DFT results

CuAu-ordered Ga2AsP (P-4m2) by r²SCAN → energy of mixing from GaP and GaAs in the F-43m structure 8.231 meV/atom